Simulation summary

[HSE06] rutile TiO2, hydrogen-aluminum pair (H_i–Al_Ti), charge -1, spin 1/2, about C1 symmetry, nucleus: Ti with 6 O at 1.97 to 2.04 Å, with the most spin (remark: hardly checked against measurements for such a metal; much of the isotropic part may be the PAW potential's error; the orbital term is left out, and may be large): ⁴⁷Ti principal hyperfine coupling constant (smallest in magnitude) = 11.2 MHz, intermediate-magnitude principal value of the ⁴⁷Ti hyperfine tensor = 21.3 MHz, principal value of A(⁴⁷Ti) with the largest magnitude = 56.5 MHz, a_iso^core(⁴⁷Ti) = 48.1 MHz